DFT results

## monoclinic BiSb₃Se₄Te₂ [Cm, monoclinic], two-dimensional (2D) nanosheet, thickness of 2 layers
r2SCAN+D3(BJ)-ATM results
remark: doubtful
ionization energy: 5.51 eV

## MgCd2ZnS4 [R3m], (11-20) surface, 10.0 Å film
PBEsol results
ionization energy: 6.07 eV